Crystal, Symmetry, Method, Electron band mass [m_0]
ordered Mg0.2Cd0.4Zn0.4O, I-4m2, r2SCAN, 0.17